First-principles data

amorphous Al₂O₃ with 7.2 F atoms/nm², Xe atom (bonded to 2 F) of intact adsorbed XeF2, coverage 0.90 per nm²; r2SCAN+rVV10 (remark: one small patch, and a learned potential made the glass; the surface is metastable, as it has a lower form; at best metastable, as a reacted form is lower); shortest bond length Xe-F: 1.93 Å; longest bond length Xe-F: 2.17 Å; height above the adsorbate-free surface's top heavy atom: 0.9 Å